## Zr3Si2 on 3C-SiC(001)
r²SCAN with HSE06 band edges results
remark: this method failed its lab check
electron barrier height: 0.74 eV
hole barrier height: 1.48 eV

## aluminum (111) on K-terminated cubic perovskite-structured potassium magnesium fluoride (001)
r²SCAN+rVV10 with HSE06 band edges results
remark: the interface didn't stay intact
electron barrier height: 2.87 eV

## amorphous SiO2 on InGaAs2
r²SCAN with hybrid band edges, after melting in r²SCAN results
remark: this method failed its lab check
electron barrier from InGaAs2 into SiO2: 4.566 eV
hole barrier from InGaAs2 into SiO2: 4.743 eV

## osmium/InGaP2 (110) Schottky contact
r²SCAN with HSE06 band edges results
remark: this method failed a lab check: a barrier's change between two contacts on one III–V crystal; this method failed a lab check: a barrier's change between two nitrides or other such compounds on Si or Ge
electron barrier height: 0.44 eV
hole barrier height: 1.30 eV

## Ama2 Sr2SnS4 (010) contacted by I4/mmm Gd2BiO2 (101)
r²SCAN+rVV10 with HSE06 band edges results
remark: this method failed a lab check: a barrier's change between two metals on one substrate; 4f levels left out
electron barrier height: 1.09 eV
hole barrier height: 2.50 eV

## a-Tm0.9Hf0.1O1.55/4H-SiC gate stack
r²SCAN with hybrid band edges results
remark: a learned potential made the glass; this method failed a lab check: barrier for electrons; 4f levels left out
electron barrier from 4H-SiC into Tm0.9Hf0.1O1.55: 0.184 eV

## erbium dihydride/cadmium telluride (001) Schottky contact
r²SCAN with HSE06 band edges results
remark: this method failed its lab check; 4f levels left out
electron barrier height: -0.18 eV
hole barrier height: 1.42 eV

## HfNi2Si2/3C-SiC (110) Schottky contact
r²SCAN with HSE06 band edges results
remark: this method failed its lab check
electron barrier height: 0.52 eV
hole barrier height: 1.70 eV

## P-3m1 SrMg2N2 (0001) contacted by Pnnm Pd2B (110)
r²SCAN+rVV10 with HSE06 band edges results
remark: this method failed a lab check: a barrier's change between two metals on one substrate
electron barrier height: 2.21 eV
hole barrier height: 0.73 eV

## ZrGa/6H-SiC (000-1) Schottky contact
r²SCAN with HSE06 band edges results
remark: this method failed its lab check
electron barrier height: 1.74 eV
hole barrier height: 1.17 eV

## F-43m copper(I) bromide (110) contacted by Fm-3m platinum (110)
r²SCAN+rVV10 with HSE06 band edges results
remark: this method failed a lab check: a barrier's change between two metals on one substrate
electron barrier height: 1.22 eV
hole barrier height: 0.96 eV

## R3m IGZO (11-20) contacted by Pbcn ditungsten carbide (010)
r²SCAN+rVV10 with HSE06 band edges results
remark: this method failed a lab check: a barrier's change between two metals on one substrate
electron barrier height: -0.11 eV
hole barrier height: 3.09 eV

## a-Nb0.7Al0.3O2.2/gallium phosphide gate stack
r²SCAN with hybrid band edges results
remark: a learned potential made the glass; this method failed its lab check
electron barrier from GaP into Nb0.7Al0.3O2.2: 0.518 eV
hole barrier from GaP into Nb0.7Al0.3O2.2: 3.042 eV

## Ia-3 gadolinium oxide (110) contacted by P42/n Zr3Si (110)
r²SCAN+rVV10 with HSE06 band edges results
remark: this method failed a lab check: a barrier's change between two metals on one substrate; 4f levels left out
electron barrier height: 1.25 eV
hole barrier height: 4.14 eV

## a-Mg0.6La0.4O1.2/monolayer molybdenum diselenide gate stack
r²SCAN with hybrid band edges results
remark: a learned potential made the glass; this method failed its lab check
electron barrier from MoSe2 into Mg0.6La0.4O1.2: 3.105 eV
hole barrier from MoSe2 into Mg0.6La0.4O1.2: 0.489 eV

## bismuth (0001) on fluorite-structured thorium dioxide (111)
r²SCAN+rVV10 with HSE06 band edges results
electron barrier height: 3.00 eV